formula  symmetry  theory  average volume per atom [Å³ per atom]
hexagonal ordered Ge$_{0.5}$Si$_{0.5}$C  P$\bar{6}$m2  vdW-DF-cx  15.0
hexagonal Ni$_{7}$Eu$_{3}$B$_{2}$  P$\bar{6}$m2  PBE+U  14.7